Simulation summary

A surface Al atom (bonded to 4 O, and to N of the adsorbate; 1.7 Å below the adsorbate-free surface's top heavy atom) beside intact adsorbed SiH2(NEt2)2 on amorphous Al2O3 with 7.2 OH per nm² (coverage 0.45 per nm²) was studied in r2SCAN+rVV10 (remark: one small patch, and a learned potential made the glass; the surface is metastable, as it has a lower form), where its Al-O bond length (min) equals 1.83 angstrom, its longest Al-O bond distance equals 1.98 angstrom and its Al–N bond length to the adsorbate equals 2.10 angstrom.